Computed values

At the RPBE//r2SCAN+rVV10 level, the reaction O-HfCl2(OH)* + H2O → O-HfCl(OH)2* + HCl (co-reactant's ligand exchange; following O-H* + HfCl4 → O-HfCl3* + HCl and then O-HfCl3* + H2O → O-HfCl2(OH)* + HCl; the grafted Hf is bonded to one O and one OH of the surface) on α-cristobalite SiO2(101) with single silanols (one OH per surface Si) at 4.9 per nm² (surface cell area 1.63 nm²) (remark: r2SCAN+rVV10 missed its lab check on barriers) shows a forward reaction barrier from the adsorbed state of 0.88 eV, a saddle-point energy relative to the separated reactants of 0.47 eV, a reverse activation energy from the adsorbed products of 0.31 eV and an overall barrier height, largest energy difference between any state and a later, higher one, counting desorption of 0.88 eV.
According to optB88-vdW//r2SCAN+rVV10, the reaction O-H* + HfCpCl3 → O-Hf(C5H5)Cl2* + HCl (HfCpCl3 = trichloro(cyclopentadienyl)hafnium) on a-Al2O3 (7.2 OH/nm²) (1.11 nm² surface unit cell) (remark: r2SCAN+rVV10 missed its lab check on barriers; a higher saddle may lie on the way; a lower path may exist; includes a surface proton's move; one patch of a glass that a learned potential made; other bonds change too; the slab has a lower form) has a transition-state energy relative to the adsorbed state of 0.86 eV.
At the r2SCAN+rVV10 level, the reaction Si2H5* → SiH* + SiH4(g) (elimination from an adsorbed fragment; the group's SiH3 leaves with one of its own H atoms) at the two atoms of one dimer (Ge-Si2H5 and Ge-H) on Si(001)-(2×1) with all other surface sites capped by H (surface cell area 2.36 nm²) (remark: not checked against measurements) shows an Ea (relative to the path's starting point) of 1.92 eV, an Ea,rev (from an intermediate) of 0.11 eV and an overall barrier height, largest energy difference between any state and a later, higher one, counting desorption of 2.04 eV.
At the rev-vdW-DF2//r2SCAN+rVV10 level, the reaction SiH2Cl2(g) → SiHCl2* + H* (dissociative adsorption) at two neighbouring top atoms (bare Si and bare Si) on otherwise H-covered Si(111) (1.15 nm² cell) (remark: r2SCAN+rVV10 missed its lab check on barriers) shows a forward reaction barrier from the adsorbed state of -0.04 eV, a saddle-point energy relative to the separated reactants of -0.39 eV, a reverse barrier of 2.20 eV and an overall reaction barrier, maximum energy rise from any state to a subsequent state of 0.00 eV.
According to ωB97M-V//r2SCAN+rVV10, the reaction O-H* + MoF6 → O-MoF5* + HF (first ligand exchange) on hydroxylated monoclinic HfO2(-111), with 2.3 terminal OH and 2.3 bridging OH per nm² (1.31 nm² cell) (remark: r2SCAN+rVV10 missed its lab check on barriers; other bonds change too) has a forward reaction barrier from the adsorbed state of 0.96 eV, a saddle-point energy relative to the separated reactants of -1.88 eV and a reverse activation energy from the adsorbed products of 0.74 eV.
According to rev-vdW-DF2//r2SCAN+rVV10, the reaction MoCl5 → MoCl4* + Cl* at a full inhibitor layer of methanesulfonic acid (bound by MeSO3H → CH3SO3* + ½ H2; 5.9 per nm²) on clean (110) facet of Mo (1.54 nm² surface unit cell) (remark: not checked against measurements; the adsorbed precursor is ionized, so this holds only at about one per cell; the inhibitors move aside, over an unknown barrier) has a transition-state energy relative to the adsorbed state of 2.96 eV.
According to r2SCAN+rVV10, the reaction Mo(MeCp)(CO)2(NO) → O* + C8H7MoNO2* (Mo(MeCp)(CO)2(NO) = dicarbonyl(methylcyclopentadienyl)(nitrosyl)molybdenum) at a full inhibitor layer of acetylacetone (enol) (bound by Hacac → C5H7O2* + ½ H2; 3.4 per nm²) on bare TiN(100) (1.78 nm² cell) (remark: not checked against measurements; its electronic state is in doubt) has a transition-state energy relative to the adsorbed state of 1.81 eV.
At the rev-vdW-DF2//r2SCAN+rVV10 level, the reaction O-H* + HfCp2Me2 → O-Hf(C5H5)2Me* + CH4 (HfCp2Me2 = bis(cyclopentadienyl)dimethylhafnium) on hydroxylated m-ZrO2(-111) with 4.5 × 10¹⁴ bridging OH/cm² (1.33 nm² surface unit cell) (remark: r2SCAN+rVV10 missed its lab check on barriers; includes a rearrangement of the surface) shows a transition-state energy relative to the adsorbed state of 0.45 eV.
At the rev-vdW-DF2//r2SCAN+rVV10 level, the reaction N-Hf(NMe2)3* + NH3 → N-Hf(NH2)(NMe2)2* + HNMe2 (co-reactant's ligand exchange; following N-H* + Hf(NMe2)4 → N-Hf(NMe2)3* + HNMe2; the grafted Hf is bonded to one NH and one NH2 of the surface) on β-Si3N4(0001) with 6.0 NH2 and 6.0 NH per nm² (1.50 nm² cell) (remark: r2SCAN+rVV10 missed its lab check on barriers) shows a forward reaction barrier from the adsorbed state of 0.88 eV, a saddle-point energy relative to the separated reactants of 0.22 eV and a reverse activation energy from the adsorbed products of 0.35 eV.
According to optB88-vdW//r2SCAN+rVV10, the reaction [C4H9N]H* + RuO4 → [C4H9N]ORuO2(OH)* at a full inhibitor layer of butylamine (bound by BuNH2 → C4H10N* + ½ H2; 6.1 per nm²) on clean (111) facet of Cu (1.48 nm² surface unit cell) (remark: not checked against measurements; an unconfirmed saddle; the adsorbed precursor is ionized, so this holds only at about one per cell) has a transition-state energy relative to the adsorbed state of 1.31 eV.
According to HSE06-D3(BJ)//r2SCAN+rVV10, the reaction H* + H* → H2(g) (recombinative desorption) with one atom from each of two neighbouring top atoms that aren't dimerised (GeH-H and GeH-H) on H-covered Ge(001)-2×1, strained by −3.0% in its plane (surface cell area 2.41 nm²) (remark: r2SCAN+rVV10 missed its lab check on barriers; a lower path may exist) has an energy barrier of 2.16 eV and a reverse activation energy from the adsorbed products of 2.20 eV.
According to ωB97M-V//r2SCAN+rVV10, the reaction Si(nPr)(OMe)3 → Si(nPr)(OMe)2* + OMe* (Si(nPr)(OMe)3 = trimethoxy(propyl)silane) on a-TiO2 (4.1 OH/nm²) (1.46 nm² surface unit cell) (remark: r2SCAN+rVV10 missed its lab check on barriers; one patch of a glass that a learned potential made) has a transition-state energy relative to the adsorbed state of 0.25 eV and an ETS − E(separated reactants) of -1.18 eV.
At the optB88-vdW//r2SCAN+rVV10 level, the reaction Ru(tmm)(CO)3 → Ru(tmm)(CO)2* + CO (Ru(tmm)(CO)3 = tricarbonyl(trimethylenemethane)ruthenium) on NH2/NH3-terminated AlN(0001), with NH2 on 3/4 and NH3 on 1/4 of the topmost Al atoms (1.00 nm² surface unit cell) (remark: r2SCAN+rVV10 missed its lab check on barriers; the polar slab has an unscreened field; the saddle may be that of another motion) shows a transition-state energy relative to the adsorbed state of 1.66 eV and an ETS − E(separated reactants) of 1.03 eV.
At the r2SCAN+rVV10 level, the reaction F* + H* → HF(g) (recombinative desorption) at an atom of a step's edge and a top atom bonded to it (Si-F and C-H) on bilayer-stepped 4H-SiC(000-1), otherwise H-saturated (surface cell area 2.62 nm²) (remark: this method missed its lab check on barriers; the saddle may be that of another motion) shows an energy barrier of 4.13 eV, a reverse activation energy from the adsorbed products of 0.01 eV and an overall barrier height, largest energy difference between any state and a later, higher one, counting desorption of 4.45 eV.